DFT results

## Y3Ag2AuCu3In3 [Imm2]
r2SCAN results
density of states N(E) averaged over approximately E_F ± 0.4 eV: 0.351 states/eV per atom
Γ-point frequency of the computational cell's topmost phonon branch: 176.3 1/cm
mixing energy relative to YAgCuIn and YAuCuIn in the F-43m structure: -0.738 meV atom⁻¹

## InGa4As5 (indium gallium arsenide) [R3m]
PET-MAD-S 1.6+D3(BJ) (machine-learned potential) results
single-crystal elastic constant C44: 32.38 GPa
Voigt-Reuss-Hill Poisson ratio ν_VRH: 0.255
theoretical Vickers hardness (H_v, empirical model): 5.558 GPa
speed of sound (longitudinal, polycrystalline): 4.543 km s⁻¹
transverse elastic wave velocity in the polycrystal: 2.607 km s⁻¹
Debye temperature from elastic wave velocities: 300.8 K

## InAl2P3 (indium aluminum phosphide) [I-4m2], +2% uniaxial strain along [001]
HSE06 results
calculated lowest direct band-gap energy E_dir: 2.576 eV

## ZrGeO4 [I41/a], at 15 GPa
HSE06@PBE results
calculated lowest direct band-gap energy E_dir: 6.410 eV